Calculated properties

crystal, symmetry, system, functional, remark, result
B2 MgY, -, -, r2SCAN, -, density of states within about 0.2 eV of the Fermi level 1.136 states/eV per atom; mean Fermi velocity 3.570 10⁵ m/s
TiAgAl2, P4/mmm, at 3 GPa, PBE, -, density of states within about 0.2 eV of the Fermi level 0.485 states/eV per atom; mean Fermi velocity 4.540 10⁵ m/s
W2MoTaN4, P3m1, -3.6% uniaxial strain along [1-100], r2SCAN, -, density of states within about 0.2 eV of the Fermi level 0.295 states/eV per atom
Li5HfNAs2, P4/mmm, -, PBEsol, "doubtful: the k-mesh, or the interpolation on it, may be too coarse", density of states within about 0.2 eV of the Fermi level 0.108 states/eV per atom
MnFeCo3Ni3, Pmm2, -, PBEsol, -, density of states within about 0.2 eV of the Fermi level 1.226 states/eV per atom; spin polarisation near the Fermi level -2.62 %; largest spin moment on one atom 2.582 μB
Ru3Ga, P63/mmc, -, PBEsol, "doubtful: the average over energy may be far from the value at the Fermi level itself, and can even change the other way", density of states within about 0.2 eV of the Fermi level 1.490 states/eV per atom
Hf2ZrTi2N5, R-3m, +0.75% uniaxial strain along [0001], PBE, -, "density of states within about 0.2 eV of the Fermi level 0.400 states/eV per atom; energy relative to the unstrained cell 0.610 meV/atom; uniaxial stress, positive in tension 2.522 GPa"
PtSeTe, P3m1, -, r2SCAN, -, density of states within about 0.2 eV of the Fermi level 0.300 states/eV per atom
Pt2GeSi, P21/m, +3.38% shear strain between [010] and [001], PBE, -, density of states within about 0.2 eV of the Fermi level 0.272 states/eV per atom; energy relative to the unstrained cell 4.213 meV/atom; shear stress 2.453 GPa
Ta2SiS2, R-3m, -1% biaxial strain in the (0001) plane, PBE+D3(BJ), -, "density of states within about 0.2 eV of the Fermi level 0.381 states/eV per atom; energy relative to the unstrained cell 2.338 meV/atom; mean in-plane stress, positive in tension -1.976 GPa"
TaNb3P4, Pmm2, "+2.4% biaxial strain in the (010) plane, other dimensions held", PBEsol, "doubtful: the k-mesh, or the interpolation on it, may be too coarse", density of states within about 0.2 eV of the Fermi level 0.134 states/eV per atom
NiCu, I41/amd, -, r2SCAN, doubtful, density of states within about 0.2 eV of the Fermi level 1.101 states/eV per atom